1. orthorhombic ErZn2 (Imma): DFT-r2SCAN Re εr at 633 nm wavelength -7.4, imaginary part of the relative permittivity at 633 nm 13
2. tetragonal CaRh2Sn (P4/mmm): DFT-r2SCAN Re εr at 633 nm wavelength 0.93, imaginary part of the relative permittivity at 633 nm 22
3. tetragonal Ir5CuGa4 (P4/mmm): DFT-r2SCAN Re εr at 633 nm wavelength 0.88, imaginary part of the relative permittivity at 633 nm 18
4. orthorhombic Ca2Ag3Al (Fmmm): DFT-r2SCAN Re εr at 633 nm wavelength -9.8, imaginary part of the relative permittivity at 633 nm 9.3
5. hexagonal Ba2Sr3In5Sn (P-6m2): DFT-r2SCAN Re εr at 633 nm wavelength -0.55, imaginary part of the relative permittivity at 633 nm 21
6. tetragonal Mg2Pd2Pt4P (I4/mmm): DFT-r2SCAN Re εr at 633 nm wavelength -5.3, imaginary part of the relative permittivity at 633 nm 18
7. tetragonal Sc2TaIr5B2 (P4/mbm): DFT-r2SCAN Re εr at 633 nm wavelength 18, imaginary part of the relative permittivity at 633 nm 24
8. tetragonal Ca2AgAl (P4/mmm): DFT-r2SCAN Re εr at 633 nm wavelength -6.6, imaginary part of the relative permittivity at 633 nm 7.7
9. monoclinic Sr2YHfAs4 (P2/m): r²SCAN+rVV10 Re εr at 633 nm wavelength 4.3, imaginary part of the relative permittivity at 633 nm 8.9
10. Ru2I5Cl (Amm2): r²SCAN+rVV10 Re εr at 633 nm wavelength 8.2, imaginary part of the relative permittivity at 633 nm 5.8
11. AgAu6Zn4 (I-42m): DFT-r2SCAN Re εr at 633 nm wavelength -25, imaginary part of the relative permittivity at 633 nm 15
12. HfTi2Rh5 (Pbam): DFT-r2SCAN Re εr at 633 nm wavelength 6.9, imaginary part of the relative permittivity at 633 nm 31
13. tetragonal Sc5PdGa2 (I4/mcm): DFT-r2SCAN Re εr at 633 nm wavelength -5.5, imaginary part of the relative permittivity at 633 nm 14
14. CaCo2SiC (Cmcm): DFT-r2SCAN Re εr at 633 nm wavelength 7.3, imaginary part of the relative permittivity at 633 nm 19
15. MgHf5 (P-62m): DFT-r2SCAN Re εr at 633 nm wavelength -0.78, imaginary part of the relative permittivity at 633 nm 21
16. orthorhombic Sr2PtRhN2 (Pmmm): DFT-r2SCAN Re εr at 633 nm wavelength -0.32, imaginary part of the relative permittivity at 633 nm 3.9
17. monoclinic La4IrAu (P21/m): DFT-r2SCAN Re εr at 633 nm wavelength -9.6, imaginary part of the relative permittivity at 633 nm 14
18. orthorhombic ScHfGa4 (Immm): DFT-r2SCAN Re εr at 633 nm wavelength 4.2, imaginary part of the relative permittivity at 633 nm 21
19. tetragonal BaTa2As2 (I4/mmm): DFT-r2SCAN Re εr at 633 nm wavelength 6.2, imaginary part of the relative permittivity at 633 nm 11
20. Ba2Ag3Sn5 (P-4m2): DFT-r2SCAN Re εr at 633 nm wavelength -2.2, imaginary part of the relative permittivity at 633 nm 24
21. AgAuZn14 (Amm2): DFT-r2SCAN Re εr at 633 nm wavelength -33, imaginary part of the relative permittivity at 633 nm 35
22. orthorhombic CaLa2Cu (Cmcm): DFT-r2SCAN Re εr at 633 nm wavelength -7.9, imaginary part of the relative permittivity at 633 nm 19
23. tetragonal Ta4SiP (P4/mcc): DFT-r2SCAN Re εr at 633 nm wavelength 7.2, imaginary part of the relative permittivity at 633 nm 22
24. tetragonal Nb2Ni2Au (P4/mbm): DFT-r2SCAN Re εr at 633 nm wavelength 6.7, imaginary part of the relative permittivity at 633 nm 24
25. tetragonal Ti2ON (P4/mmm): DFT-r2SCAN Re εr at 633 nm wavelength -16, imaginary part of the relative permittivity at 633 nm 4.5
26. rhombohedral BaPdCuSi (R3m): DFT-r2SCAN Re εr at 633 nm wavelength -3.7, imaginary part of the relative permittivity at 633 nm 14
27. orthorhombic Sc2Pt2Si3 (Cmcm): DFT-r2SCAN Re εr at 633 nm wavelength 7.2, imaginary part of the relative permittivity at 633 nm 21
28. orthorhombic Zr5Sn2Si2 (Cmce): DFT-r2SCAN Re εr at 633 nm wavelength 4.3, imaginary part of the relative permittivity at 633 nm 16
29. rhombohedral BaAgIn2 (R-3m): DFT-r2SCAN Re εr at 633 nm wavelength -0.16, imaginary part of the relative permittivity at 633 nm 8.7
30. tetragonal BaPtSn2Si (I4mm): DFT-r2SCAN Re εr at 633 nm wavelength 6.0, imaginary part of the relative permittivity at 633 nm 21
31. tetragonal UNiC2 (P4/nmm): DFT-r2SCAN Re εr at 633 nm wavelength 3.2, imaginary part of the relative permittivity at 633 nm 21
32. tetragonal Mg4Hf (I4/mmm): DFT-r2SCAN Re εr at 633 nm wavelength -11, imaginary part of the relative permittivity at 633 nm 27